{"formula": "Pb4Se3Te", "sg": "Imm2", "case": "(100) surface, 12.4 Å film", "xc": "r²SCAN", "EA [eV]": 3.46}
{"formula": "hexagonal MgYPd intermetallic", "sg": "P-62m", "case": "(10-10)-oriented surface, d_slab = 6.4 Å", "xc": "r²SCAN+D3(BJ)-ATM", "surface energy per unit area [J/m²]": 1.38}
{"formula": "tetragonal cesium calcium iodide (Cs2CaI4)", "sg": "I4/mmm", "case": "Se atom occupying an I lattice site (2-fold site), substitution level 1/20", "xc": "GGA-PBEsol", "net spin magnetisation per cell [Bohr magnetons]": 1, "maximum spin magnetic moment on a single atom [Bohr magnetons]": 0.631}
{"formula": "rhombohedral Ti2CSb", "sg": "R-3m", "case": "(11-20)-oriented surface, d_slab = 6.4 Å", "xc": "r²SCAN+rVV10", "E_vac − E_F [eV]": 3.98}